Calculated properties

Cl10Li2PbSn3 (No. 1) by LDA (remark: doubtful: it includes the strain energy of another functional's geometry) => energy of mixing from LiSn2Cl5 and LiPb2Cl5 in the P1 structure 1.542 meV/atom